compound & case & functional & remark & energy of the transition state relative to the neutral site alone and a free H atom [eV] \\
\hline
O vacancy close to the Si(001)/Si$_{4}$O$_{5}$N$_{2}$ interface & 4.7 Å into the amorphous Si4O5N2 from interface 1, total charge 0, reaction: among the atoms of Si-Si + a free H atom, a step that forms Si-H & HSE06 hybrid DFT & one path at one site in one model; a more direct path may be much lower; a doubtful saddle; no saddle lies above both ends; not checked against measurements & 0.06 \\
a regular Si-O bond near the interface of amorphous SiO2 on amorphous InGaZnO4 (model 2) & 2.1 Å into the amorphous SiO2 from interface 1, total charge 0, reaction: Si-O + a free H atom → Si• + H-O & HSE06 hybrid DFT & one path at one site in one model; an end point may not be fully relaxed; a higher saddle may be missing; more than one step, with one saddle converged; not checked against measurements & 0.98 \\